NbMoB (041) surface (No. 63) | r2SCAN | surface energy: 3.30 J/m²
ScGa (No. 221) | r2SCAN | formation energy: -0.63 eV per atom
Sr2Ir3O8 (No. 166) | HSE06 | magnetic moment: 0.00 μB per atom
Sm16IrZn7Sb32 (I-42m) | r2SCAN+rVV10 | shear modulus: 37 GPa | Young's modulus: 93 GPa
Pt8Ga7Sn8Sb (F-43m) | r2SCAN | bulk modulus: 118 GPa
NaGe26Te27 (No. 225) | HSEsol | formation energy: -0.07 eV per atom
VMoO3 (No. 161), neutral oxygen-site vacancy (v_O) | r2SCAN | change of the net moment by a vacancy: 0.00 μB
Ce2OsSi (No. 160) | r2SCAN | density: 10.05 g/cm³ | energy above competing phases: 46 meV/atom | cohesive energy: 5.71 eV/atom
BaMgO2 (010) surface (No. 63) | r2SCAN | surface energy: 0.95 J/m²
Nd2Zr2O7 (Fd-3m) | r2SCAN+rVV10 | density: 6.35 g/cm³ | energy above competing phases: -28 meV/atom; vs expt.: density 6270 kg/m³
Ba4Bi2O (No. 107) | HSE06 | magnetic moment: 0.00 μB per atom
BiSc3S6 (Pnma), (001) surface | r2SCAN (remark: perhaps lowered by a distortion) | surface energy: 0.57 J/m²
Ca3Ta4O12F2 (No. 166) | r2SCAN | volume: 13.5 Å³ per atom
OsIn31P32 (No. 215) | r2SCANh | magnetic moment: 0.00 μB per atom
Y8BiSc7O24 (201) surface (No. 2) | r2SCAN | surface energy: 1.19 J/m²
wurtzite-derived zinc antimony nitride (100) surface | r2SCAN | ionization energy: 5.79 eV
Mg3Zn12GeTe16 (I-4m2) | HSEsol | volume: 29.4 Å³ per atom
Mn4FeGa (001) surface (No. 12) | RPBE (remark: relaxed again to a c axis 8% shorter than its try's) | adsorption energy of O by RPBE: -1.22 eV | adsorption energy of C by RPBE: 1.09 eV | adsorption energy of C less that of O by RPBE: 2.31 eV
ScMgGa2 (100) surface (No. 123) | r2SCAN (remark: on the MgGa side of (100), next to Ga) | energy of H2's fragments side by side in r2SCAN: -0.10 eV
La2MgO4 (No. 64) | NEVPT2 | energy of Ni²⁺'s ³T2 band: 1.338 eV | energy of Ni²⁺'s ³T1(F) band: 2.31 eV | energy of Ni²⁺'s ³T1(P) band: 3.88 eV
Sr3GaGe3 (No. 44) | r2SCAN+rVV10 | shear modulus: 34 GPa | Young's modulus: 83 GPa
Hg8Cd3CrTe12 (No. 1) | r2SCAN+rVV10 | density: 7.13 g/cm³ | energy above competing phases: 45 meV/atom | cohesive energy: 2.06 eV/atom
In3AsS2 (No. 71) | r2SCAN | density: 5.96 g/cm³ | energy above competing phases: 110 meV/atom | cohesive energy: 3.14 eV/atom | states at Fermi level: 0.26 per eV per atom
CdZnSn2Sb4 (No. 82), start: HSE06 | GW (G0W0@HSE06) | calculated band gap: 0.35 eV